formula  space group  system  theory  result
orthorhombic As1 Ga1 Sc2 Ta2  F222, No. 22  -  DFT-PBE  lattice parameter along the a axis 5.282 angstrom; b-axis length 8.913 angstrom; length of lattice vector c 9.314 angstrom; theoretical density 9.036 g/cm³; mean nearest-neighbour (NN) spacing 2.730 angstrom; minimum nearest-neighbour distance 2.641 angstrom
cubic Na3SbSe4  I-43m  (001) surface, 11.1 Å film  DFT-PBE  EA 4.4 eV